Simulation summary

| compound | space group | case | method | remark | substitutional energy [eV] |
|---|---|---|---|---|---|
| MgPd₉Cu₂ | P4/mmm, tetragonal | silver atom occupying a copper lattice site, site fraction 1/8 | MS1 | doubtful: it includes the strain energy of another functional's geometry | 0.28 |
| Sr₅Bi₂O₂ | P4/mmm, tetragonal | sodium atom occupying a strontium lattice site (14-fold site), site fraction 1/20 | PET-OMat-S (machine-learned potential) | - | 1.56 |
| ZrOsAs | P31m, trigonal | phosphorus atom occupying an arsenic lattice site (next to 6 Os and 3 Zr), site fraction 1/9 | r2SCAN meta-GGA | - | -0.99 |
| L12 VCo₃ | - | niobium atom occupying a cobalt lattice site, site fraction 1/24 | HSE06 hybrid DFT | - | 0.69 |
| AgCu2GaS4 | I-42m | Sn substituting for Ga, 1 in 4 | HSE06 hybrid DFT | - | 0.13 |
| ZnO | P3m1, trigonal | cadmium atom occupying a zinc lattice site (site 6 of 6), site fraction 1/18 | HSE06 hybrid DFT | doubtful: it includes the strain energy of another functional's geometry | 1.26 |
| Hf₃NbC₄ | Cmmm, orthorhombic | silicon atom occupying a carbon lattice site (next to 4 Hf and 2 Nb), site fraction 1/16 | r2SCAN meta-GGA | - | 3.27 |
| Si5C | P2/m | Ga substituting for Si (site 3 of 5), 1 in 20 | r2SCAN+SOC | - | 0.53 |
| Nb₉Mo₇ | Pm-3m, cubic | hafnium atom occupying a molybdenum lattice site (site 2 of 3), site fraction 1/14 | DFT (PBEsol) | - | 0.59 |
| FeB | Cmcm, orthorhombic | beryllium atom occupying an iron lattice site, site fraction 1/12 | SevenNet-l3i5 (machine-learned potential) | - | 0.75 |
| ordered W₀.₅Mo₀.₅AlN₂ | P3m1, trigonal | boron atom occupying a nitrogen lattice site (next to 4 Al), site fraction 1/16 | r2SCAN meta-GGA | - | 7.46 |
| NaBGeO₄ | I-4, tetragonal | zinc atom occupying a sodium lattice site, site fraction 1/8 | r2SCAN meta-GGA | - | 4.02 |